Computed values

CoS4Ti2 (space group C2/m), P = 2 GPa
functional: MACE-MPA-0 (machine-learned potential)
average volume per atom: 16 Å³ per atom

O3SiZn ilmenite, biaxially strained by -1% in the (10-10) plane
functional: HSE06
length of lattice vector c: 13.69 Å
ρ: 5.289 g/cc
average distance from each atom to its closest neighbor: 1.804 Å
shortest Zn–neighbor distance in the first coordination shell: 1.966 Å
longest center-to-vertex distance in the Zn coordination polyhedron: 1.979 Å
out-of-plane strain ε_⊥ for the (10-10) orientation: 0.659 %
observed: unstrained O3SiZn (ilmenite, R-3): a = 4.746, c = 13.757 Å, density = 5.253 g/cm³ (X-ray density, powder X-ray diffraction)

AuSbZr (space group Pnma)
functional: PET-MAD-S 1.6 (machine-learned potential)
E_f: -0.5 eV per atom

Cl4S2Sb4SeTe (space group Cm)
functional: M06-SX
calculated smallest direct gap: 2.374 eV

InSSbTe2 (space group Imm2), lattice fixed to that of BiSbSTe2
functional: r2SCAN
calculated E_gap: 0.0 eV

PdPtSi (space group P4/nmm)
functional: PET-OMAD-S (machine-learned potential)
E_f: -0.7 eV per atom

Cu8SnGe (space group P422), +1% uniaxial strain along [110]
functional: r2SCAN
D(E) averaged from about 0.2 eV below to about 0.2 eV above E_F: 0.236 states/eV per atom
E_strained − E_unstrained: 0.408 meV per atom
uniaxial stress σ (positive in tension): 1.117 GPa

GeO4Zn3 (space group P1)
functional: HSE06
calculated smallest direct gap: 3.251 eV
50th-percentile optical transition energy: 7.836 eV